Within PET-OMAD-S (machine-learned potential), Zr substituting for Hf in HfRuPdGa (I-4m2) (1 in 8) is found to have a substitutional energy of 0.10 eV.
F substituting for O (site 4 of 4) in SrCaSn2O6 (Pmn21) (1 in 24) was studied in DFT-r2SCAN, where its substitutional energy equals 0.21 eV.
Within r2SCAN+SOC, copper replacing titanium (Cu$_\text{Ti}$) in cubic Laves phase Co$_{2}$Ti (1 in 8) is found to have a substitutional energy of 1.35 eV.
Te substituting for Sb (site 4 of 4) in HgGa4Sb4Se (Cm) (1 in 12) was studied in SCAN+rVV10 (remark: doubtful: it includes the strain energy of another functional's geometry), where its substitutional energy equals 0.38 eV.
Copper replacing tantalum (Cu$_\text{Ta}$) in A15 AuTa$_{3}$ (Pm$\bar{3}$n) (1 in 24) was studied in r2SCAN+rVV10, where its substitutional energy equals 0.55 eV.
Phosphorus replacing carbon (P$_\text{C}$) (site 4 of 5) in GeC (germanium carbide) (P3m1) (1 in 15) was studied in DFT-r2SCAN, where its substitutional energy equals 1.97 eV.
Within DFT-PBEsol, cadmium replacing palladium (Cd$_\text{Pd}$) (site 4 of 4) in Pd$_{9}$Mn$_{2}$Zr (P4/mmm) (1 in 18) is found to have a substitutional energy of 0.06 eV.
Within DFT-HSE06, gold replacing aluminum (Au$_\text{Al}$) (site 1 of 2) in Zr$_{2}$Al$_{4}$C$_{5}$ (R$\bar{3}$m) (1 in 12) (remark: doubtful: it includes the strain energy of another functional's geometry) is found to have a substitutional energy of 5.96 eV.
Zirconium replacing vanadium (Zr$_\text{V}$) in FeVO$_{4}$ (iron(III) vanadate) (I$\bar{4}$m2) (1 in 4) was studied in DFT-r2SCAN (remark: doubtful: the cell isn't fully relaxed), where its substitutional energy equals 0.33 eV.
Niobium replacing silicon (Nb$_\text{Si}$) in stannite-type ZnCu$_{2}$SiTe$_{4}$ (1 in 4) was studied in DFT-r2SCAN, where its substitutional energy equals 0.21 eV.
Indium replacing gold (In$_\text{Au}$) (site 1 of 2) in AgAu$_{3}$ (I4/mmm) (1 in 24) was studied in DFT-PBEsol, where its substitutional energy equals -0.48 eV.
Se substituting for Cl in K4HClBr2 (P2/m) (1 in 4) was studied in rMS-RPBEl (remark: doubtful: it includes the strain energy of another functional's geometry), where its substitutional energy equals 3.01 eV.
Molybdenum replacing hafnium (Mo$_\text{Hf}$) in Zr$_{2}$Hf$_{6}$N (Fm$\bar{3}$m) (1 in 24) was studied in PET-OMat-S (machine-learned potential), where its substitutional energy equals 0.86 eV.
Within DFT-HSE06, copper replacing iridium (Cu$_\text{Ir}$) in BiIrTi$_{6}$ (Pm$\bar{3}$) (1 in 4) is found to have a substitutional energy of 2.55 eV.
Within DFT-HSE06, antimony replacing magnesium (Sb$_\text{Mg}$) (site 1 of 3) in Mg$_{3}$K$_{2}$SiP$_{4}$ (C2) (1 in 9) is found to have a substitutional energy of 3.91 eV.
Within DFT-HSE06, gallium replacing aluminum (Ga$_\text{Al}$) in Al$_{4}$CuPd$_{2}$ (P4/mmm) (1 in 16) (remark: doubtful: it includes the strain energy of another functional's geometry) is found to have a substitutional energy of 0.37 eV.
Within DFT-r2SCAN, Si substituting for Ge in Sc4Ge3 (I-43d) (1 in 12) is found to have a substitutional energy of 0.37 eV.
Within DFT-r2SCAN, hafnium replacing scandium (Hf$_\text{Sc}$) in Pd$_{4}$Sc$_{2}$LaMg (R$\bar{3}$m) (1 in 8) is found to have a substitutional energy of 0.56 eV.
Gold replacing aluminum (Au$_\text{Al}$) in α2-trititanium aluminide (1 in 6) was studied in PET-OMAD-S+D3(BJ) (machine-learned potential), where its substitutional energy equals 0.15 eV.
Within PET-OMAD-S (machine-learned potential), Si substituting for Sn (next to 3 Au and 1 Sb) in Au2Sn2Sb (Cmc21) (1 in 12) is found to have a substitutional energy of 0.32 eV.
Gold replacing zinc (Au$_\text{Zn}$) in SnZn$_{2}$Ag$_{2}$ (P4/mbm) (1 in 12) was studied in DFT-HSE06 (remark: doubtful), where its substitutional energy equals -0.52 eV.
Vanadium replacing tantalum in TaTi$_{2}$ZrN$_{4}$ (P2/m) (1 in 4) was studied in r2SCAN+D3(BJ), where its substitutional energy equals -0.42 eV.
Tin replacing antimony (Sn$_\text{Sb}$) in CrSbSe$_{3}$ (chromium antimony triselenide) (Pnma) (1 in 8) was studied in DFT-r2SCAN, where its substitutional energy equals 0.05 eV.
Within PET-OMat-S (machine-learned potential), carbon replacing nitrogen (C$_\text{N}$) in CdCo$_{3}$N (Pm$\bar{3}$m) (1 in 7) is found to have a substitutional energy of 0.49 eV.
Within r2SCAN+SOC, Sn substituting for Ge in A15 V3Ge (Pm-3n) (1 in 8) is found to have a substitutional energy of 1.20 eV.
Within DFT-r2SCAN, gallium replacing iron (Ga$_\text{Fe}$) in FeCo$_{2}$Si (Fm$\bar{3}$m) (1 in 8) is found to have a substitutional energy of 0.38 eV.
Ni substituting for Zn in Ti2RuZn (P4/mmm) (1 in 8) was studied in DFT-HSE06, where its substitutional energy equals 0.07 eV.
Iodine replacing tellurium (I$_\text{Te}$) (next to 6 Pb) in SnPb$_{3}$Se$_{2}$Te$_{2}$ (R3m) (1 in 8) was studied in DFT-PBEsol, where its substitutional energy equals -0.07 eV.
Within r2SCAN+D3(BJ)-ATM, germanium replacing antimony (Ge$_\text{Sb}$) (site 2 of 3) in Al$_{2}$Ga$_{5}$P$_{4}$Sb$_{3}$ (Cm) (1 in 9) is found to have a substitutional energy of 0.25 eV.
Cadmium replacing niobium (Cd$_\text{Nb}$) (site 2 of 2) in monoclinic niobium(IV) telluride (1 in 9) was studied in PET-OMat-S (machine-learned potential), where its substitutional energy equals 1.87 eV.
Within DFT (LDA), chlorine replacing sulfur (Cl$_\text{S}$) (site 1 of 4) in Zr$_{2}$Hf$_{3}$S$_{8}$Te$_{2}$ (P$\bar{3}$m1) (1 in 32) (remark: doubtful: it includes the strain energy of another functional's geometry) is found to have a substitutional energy of -0.32 eV.
Within PET-OMat-S (machine-learned potential), Ta substituting for W (6-fold site) in HfW2 (P63/mmc) (1 in 24) is found to have a substitutional energy of 0.21 eV.